Computed values

r2SCAN meta-GGA predicts that interstitial W diffusion in Ta4N3 in I4/mmm, #139 (rock-salt (B1) derivative with ordered vacancies) has a Bader charge of W in the lowest-energy configuration of -0.20 e, a μ(W) in the lowest-energy state of 0 μB, a relaxation volume in the lowest-energy state of 20.2 Å3, a shortest W–N interatomic distance in the most stable configuration of 2.28 angstrom and a shortest W–Ta interatomic distance in the most stable configuration of 2.38 angstrom. harmonic transition-state theory on optB88-vdW//rev-vdW-DF2 predicts that the reaction CH3C(CH)CH3* → CH3C(C)CH3* + H* on Al/Ru-terminated RuAl(110) (remark: the same calculation in rev-vdW-DF2 missed its lab check on barriers) has a 200 °C forward rate constant, log10(k/s⁻¹) of 11.2, a 300 °C forward rate constant, log10(k/s⁻¹) of 11.7, a 400 °C forward rate constant, log10(k/s⁻¹) of 12.0 and a log10 of the backward rate constant in site⁻¹ s⁻¹ at 300 °C and unit coverages of 5.7.